Q: What does r2SCAN+D4 give for the (0001) surface of Pt2Te3 [R-3m]?
A: The WF is 4.62 eV.